Computed values

(101) surface of α-cristobalite SiO2 with 4.9 Q³ silanols/nm², band of the O-H stretch of OH bonded to Si (one mode per cell) at the reacting site before the step O-Ru(C5H5)(CO)2* + H2O → O-Ru(OH)(CO)2* + CpH (earlier: RuCpEt(CO)2 binds at O-H and loses Et as C2H6), 1.6 nm² cell by r²SCAN+rVV10 (remark: such values missed their lab check in r2SCAN+rVV10) → ω_harm 3790 1/cm, anharmonic frequency (Morse estimate) 3600 1/cm, harmonic wavenumber after deuteration (H → D) 2760 1/cm
m-hafnium dioxide, Ag dopant on a Hf site (Ag_Hf), charge +2, spin 1/2, about C1 symmetry, nucleus: O with 3 Hf at 2.06 to 2.11 Å, 2.61 Å from the atom with the most spin by HSE06 → atomic p spin population ρp (PAW sphere) 0.083 electrons